Q: What does r2SCAN+SOC give for a neutral Ir-on-Ti antisite in Ti2Ir6B (P4/mmm) (36-atom cell, from the pure elements) (remark: doubtful: it includes the strain energy of another functional's geometry)?
A: The formation energy is 4.8 eV.